[WC] SrSnTe2 (R-3m, no. 166): average electron effective mass = 0.19 m0